amorphous SiO2 with 4.1 OH per nm², reaction [C2H2N3]* + HfCl4 → Cl* + [C2H2N3]HfCl3 at a full inhibitor layer of 1,2,4-triazole (bound by triazole + OH* → C2H2N3* + H2O; 3.4 per nm²), 1.45 nm² cell, gas at 10 Pa
functional: transition-state theory on r²SCAN+rVV10
remark: not checked against measurements; an unconfirmed saddle; one patch of a glass that a learned potential made; the slab has a lower form; with estimated vibrations
Arrhenius E_a of the reaction from the adsorbed state at 250 °C: 1.95 eV
log10 of the prefactor of the reaction from the adsorbed state in s⁻¹ at 250 °C: 13.1
base-10 logarithm of the unimolecular rate constant from the adsorbed state in s⁻¹ at 250 °C: -5.6
log10 of the back-reaction rate constant in s⁻¹ at 250 °C: 3.6
base-10 logarithm of the reactive sticking coefficient, 250 °C: -8.3

β-Si3N4(0001) with 6.0 OH and 6.0 NH per nm², reaction O-H* + Ru(EtCp)2 → O-Ru(EtCp)* + EtCpH (Ru(EtCp)2 = bis(ethylcyclopentadienyl)ruthenium) at a full inhibitor layer of (dimethylamino)trimethylsilane (bound by SiMe3(NMe2) + H* → SiC3H9* + C2H7N; 2.0 per nm²), 1.50 nm² cell, gas at 10 Pa
functional: transition-state theory on ωB97M-V//r²SCAN+rVV10
remark: not checked against measurements; an unconfirmed saddle; the slab has a lower form; with estimated vibrations
Arrhenius E_a of the reaction from the adsorbed state at 250 °C: 3.58 eV
base-10 logarithm of the unimolecular rate constant from the adsorbed state in s⁻¹ at 250 °C: -21.4
log10 of the back-reaction rate constant in s⁻¹ at 250 °C: 10.3
base-10 logarithm of the reactive sticking coefficient, 250 °C: -33.6